{"formula": "Al", "sg": "#225", "case": "I interstitial (I_i), most stable site: I substituting for Al with the Al atom pushed out, I with 13 Al neighbours, Al atoms relaxed off their lattice sites, HI as I source, H2 released", "xc": "r2SCAN+rVV10 on rescaled r2SCAN geometries", "remark": "not checked against measurements; the small cell strains the interstitial, raising its energy", "solution energy E_sol excluding zero-point energy [eV]": 6.39, "solution energy E_sol with r²SCAN ZPE [eV]": 6.40}
{"formula": "pristine InP(110)", "case": "surface In atom (bonded to 3 P, and to N of the adsorbate; 0.2 Å below the adsorbate-free surface's top heavy atom; one of 2 alike) beside reacted Sn(NMe2)4 (split into C6H18N3Sn (on In) and C2H6N (on P)), areal coverage of 0.68 per square nanometer", "xc": "r2SCAN ΔSCF on r2SCAN+rVV10 geometries", "remark": "its lab check passed, but had no case like this; its calibration, in a metal, may not carry over; other products may be lower", "In 3d5/2 core ionization energy (relative to the vacuum level of the surface with no adsorbate, calibrated using one experimental peak) [eV]": 449.20}
{"formula": "BN", "sg": "#216", "case": "substitutional Cr on the B site (Cr_B), charge -1, spin 2, about Cs symmetry, nucleus: N with 3 B at 1.49 to 1.51 Å and 1 Cr at 1.86 Å, 1.86 Å from the atom with the most spin, mean of 2 alike", "xc": "HSE06 hybrid DFT", "nitrogen-14 hyperfine interaction tensor eigenvalue closest to zero [MHz]": -0.88, "¹⁴N principal hyperfine coupling constant (middle by magnitude) [MHz]": -2.24, "principal ¹⁴N hyperfine coupling constant of largest magnitude [MHz]": -2.96, "core-polarization correction to the ¹⁴N Fermi-contact hyperfine coupling [MHz]": -0.29}
{"formula": "amorphous InGaZnO_x (In/Ga/Zn molar ratio 4/2/3)", "case": "O vacancy (charge +2)", "xc": "r2SCAN meta-GGA", "remark": "not checked against measurements; a learned potential made the glass; with the core hole its sign may differ; some sites aren't minima in HSE06; some sites include a lasting rearrangement of the glass", "1σ of the initial-state O 1s ΔBE across 24 sites (mean over O within 4 Å of the defect, vs. the same atoms without the defect) [eV]": 0.11}
{"formula": "reaction Ti(CH3)Cl3* → TiCl3* + CH3* on Si-terminated C54-TiSi2(111) precovered with 3.7 N(CH3)2 per nm²", "case": "A = 1.36 nm²", "xc": "rev-vdW-DF2", "remark": "this method missed its lab check on clean surfaces' barriers; the barrier may be far too high, as the path may not begin at the reactant's lowest pose", "activation energy from the adsorbed reactant [eV]": 0.79}
{"formula": "(001)-oriented polar orthorhombic Hf0.5Zr0.5O2 (space group Pca2_1) between short-circuited (110)-oriented tungsten electrodes", "case": "film 8 cation planes thick, ordered alloying, bcc W at the film's in-plane lattice constant, sharp monodomain, cubic fluorite reference for P, Ru monolayer substituting the top electrode's film-side first plane, polarization pointing from the bottom interface toward the top", "xc": "LDA on r2SCAN+rVV10 geometries", "remark": "not checked against measurements; an electrode reconstructed", "shift of the top interface's electron barrier from the unmodified interface's [eV]": 0.43}
{"formula": "a free-standing (111) film of 5 cation layers cut from rhombohedral (R3) HfO2", "case": "indexed on a 5.1 × 5.1 × 5.1 Å cell, with 2 × (O replaced by 2 F) on each face per 44 Å² cell, faces named by its polarization as cut", "xc": "r2SCAN+rVV10", "remark": "not checked against measurements; the film left that phase as it relaxed, and what it became depends on the search", "half the slab's total excess 2D stress along the 7.13 Å lattice vector (tensile positive) [N/m]": -3.82, "excess in-plane normal force per unit width per face perpendicular to the 7.13 Å cell edge (positive in tension) [N/m]": 3.14, "magnitude of the excess shear force per unit length per face along the 7.13 Å cell edge [N/m]": 3.28}
{"formula": "Os2Al3", "sg": "#139", "case": "O at a vacancy of Os near Os on Al's site, replacing one 4e Al atom", "xc": "RPBE", "remark": "not checked against measurements", "formation energy relative to that of off-center O on Al's site, at the 4e Al site [eV]": -0.82}